Crystal  Symmetry  Theory  Total energy with respect to the rutile-type structure [meV per atom]
GeO2  I41/amd  SCAN  85.23